Computed values

Task: estimate the HSE06+D3(BJ) result for LiBiGe₂O₆ (space group P4/mmm, #123) (at a pressure of 9 GPa).
Answer: calculated band gap 2.8 eV

Q: What does DFT-PBE give for MgZnTe2 (space group Amm2)?
A: The calculated band gap is 0.0 eV.